DFT results

Hf2ZrSe5Te (space group P3m1) by DFT (LDA) (remark: doubtful: it includes the strain energy of another functional's geometry) -> ΔHf -1.27 eV/atom
PbSrInSbO6 (space group F-43m) by DFT-HSE06 -> ΔHf -1.77 eV/atom
BaAg2ZnPb (space group Imm2) by r2SCAN+SOC -> ΔHf -0.28 eV/atom
Sr2RhCoN (space group P4/mmm) by DFT-PBEsol -> ΔHf -0.06 eV/atom
MgCdHgSe3 (space group C222_1) by DFT-PBEsol -> ΔHf -0.65 eV/atom
Na2SnCl4I2 (space group I4/mmm) by DFT-r2SCAN -> ΔHf -1.28 eV/atom
Mn4SiC2As (space group P-6m2) by PET-OMat-S (machine-learned potential) (remark: not the ground state) -> ΔHf -0.12 eV/atom
Mg3Be4S3Te4 (space group R3m) by DFT-PBEsol -> ΔHf -0.67 eV/atom
VCo2Pb (space group Fm-3m) by DFT-HSE06 (remark: doubtful: the cell isn't fully relaxed) -> ΔHf 0.14 eV/atom
Mg2AgAlTe4 (space group I-42m) by DFT-PBEsol -> ΔHf -0.55 eV/atom
Rh3Ni3Ru2Al8 (space group P4/mmm), ordered P4/mmm structure with 50% unlike-atom pairs by DFT-r2SCAN -> ΔHf -0.90 eV/atom
α-NaSbS2, initially P-1 by SevenNet-0 (machine-learned potential) -> ΔHf -0.68 eV/atom
RbNa5As2 (space group P3m1) by MACE-MPA-0 (machine-learned potential) -> ΔHf -0.37 eV/atom
MoAg2 (space group Cmcm) by N12 -> ΔHf 0.58 eV/atom
LiHg2GaSe4 (space group I-4) by DFT-HSE06 -> ΔHf -0.67 eV/atom
SbICl6 (space group P-42_1m) by r2SCAN-L (remark: doubtful: it includes the strain energy of another functional's geometry) -> ΔHf -0.56 eV/atom